First-principles data

DFT (r2SCAN) run on titanium diffusion along the Σ=13 (431)[-111] symmetric tilt boundary of body-centred cubic Mo (remark: this method missed its lab check) finished: excess energy of Ti on a substitutional site over the most favorable Ti configuration there = 0.00 eV, energy of the Ti–vacancy complex on Mo sites above the most stable Ti configuration there = 1.67 eV, energy penalty for Ti as an interstitial or interstitialcy relative to its most stable state there = 2.26 eV
RPBE//rev-vdW-DF2 run on reaction Ru(EtCp)(dmpd)* → Ru(dmpd)* + (EtCp)* on Ru(10-15) precovered with 11.8 H per nm², 1.69 nm² cell, dmpd: 2,4-dimethylpentadienyl (remark: the barrier may be far too high, as the path may not begin at the reactant's lowest pose; DFT didn't follow the whole path; the clean surface's value is doubtful) finished: ETS(covered) − ETS(clean), both relative to the gas phase = 3.12 eV
DFT (PBEsol) run on hydroxyl-terminated α-Al2O3(0001) (15.3 μ-OH/nm²), band of the bend of CH bonded to two C (mixed with the C-C stretch of CH bonded to two C; the highest in wavenumber of 9 such; one mode per cell) at the reacting site after the step O-H* + SiPh(OMe)3 → O-SiPh(OMe)2* + MeOH, 1.4 nm² cell (remark: such values missed their lab check in r2SCAN+rVV10; the product may have lower forms) finished: band position (harmonic approximation) = 1464 cm-1
r2SCAN+rVV10 run on otherwise H-saturated Si(110) surface, band of the Sn-H stretch of SnH3 bonded to Si (one mode per cell) at the reacting site after the step SnH4(g) → SnH3* + H* (at two bonded surface atoms (bare Si and bare Si)), 1.3 nm² cell (remark: not checked against measurements; the product may have lower forms) finished: infrared band strength per cell for out-of-plane polarisation = 0.8 km/mol
ωB97M-V//r2SCAN+rVV10 run on fivefold site of FeF3(01-12), reaction Fe* + 3 F* + 2 Hhfac(g) → Fe vacancy + FeF(hfac)2(g) + 2 HF(g) at a top Fe atom (originally bonded to 5 F), 1.33 nm² cell (remark: r2SCAN+rVV10 missed its lab check on which materials etch) finished: overall reaction energy per removed atom = 3.66 eV
PBEsol + harmonic transition-state theory on rescaled r2SCAN geometries and vibrations run on Mo3Al (Pm-3n), Ar migration by the interstitial mechanism, under 1 bar of Ar, as if the solution stayed dilute and no compound formed (remark: not checked against measurements) finished: log₁₀[Φ/(atoms m⁻¹ s⁻¹)] at 100 °C = -153.4, log₁₀[Φ/(atoms m⁻¹ s⁻¹)] at 400 °C = -78.4, log₁₀[Φ/(atoms m⁻¹ s⁻¹)] at 800 °C = -43.6
PBEsol with a finer k-mesh on r2SCAN+rVV10 geometries run on ferroelectric o-phase (Pca21) ZrO2 (001) layer between two grounded Ti-terminated TiN (111) contacts, 8 cation planes thick, rock-salt TiN strained to fit the film, abrupt single-domain model, polarization counted from cubic fluorite, with 1/2 O added and 1/2 H added for each outermost cation at its top interface (remark: not checked against measurements) finished: energy difference between polarization states (up minus down) = -0.29 J m-2
r2SCAN+rVV10 run on isolated Co adatom on Cu(100) with 25% Ge in the top layer (remark: this method missed its lab check on metal adatoms; the adatom is metastable, as it's lower once it enters or rearranges the surface; the added element's arrangement is assumed) finished: Eb of the adatom relative to the free atom (negative = bound) = -3.243 eV